Computed values

LiBSe2 (I-42d), -1.5% [001] uniaxial strain, lateral dimensions fixed by rSCAN => harmonic mean of the directional hole effective masses 0.384 m₀, median photon energy of the optical transitions 6.392 eV, E(ε) − E(0) 0.934 meV atom⁻¹, uniaxial tensile stress (negative in compression) -1.102 GPa
SnPtSSe3 (Pm) by r2SCAN+D3(BJ) => harmonic mean of the directional hole effective masses 0.417 m₀, Hill-averaged shear modulus G_H 25.41 GPa, Young's modulus (Voigt–Reuss–Hill average) 63.21 GPa, ν_H 0.244
C34H16 (P21/c), -0.75% biaxial strain in the (001) plane by rVV10 => harmonic mean of the directional hole effective masses 2.440 m₀, E(ε) − E(0) 0.058 meV atom⁻¹, mean in-plane stress σ_∥ (positive = tensile) -0.140 GPa
B2PAs (I-42d), +1.6% strain applied along the [001] axis by r2SCAN+rVV10 => harmonic mean of the directional hole effective masses 0.248 m₀, E(ε) − E(0) 2.934 meV atom⁻¹, uniaxial tensile stress (negative in compression) 4.794 GPa